Calculated properties

According to r²SCAN, hydrogen trapped by the molybdenum vacancy in MoN in #62 (H coordinated by 1 N) has a QTAIM atomic charge q(H) of 0.46 e and a V_Bader(H) of 2.2 Å^3.

According to r2SCAN+rVV10, an unsupported (111) nanosheet comprising 2 cationic layers of orthorhombic Pca21-ZrO2 (polar axis ∥ c, H2O adsorbed on both sides (4 per side per 46 Å² cell), the positive side losing 1 H⁺ per cell to the negative side) (remark: not checked against measurements; some molecules are loosely bound and turn easily; sensitive to the arrangement of H; the k-mesh can miss a band edge) has an EA (bulk band edge, positive polar face) of 1.80 eV and an Eea relative to the bulk conduction-band edge (negatively polarised face) of 1.16 eV.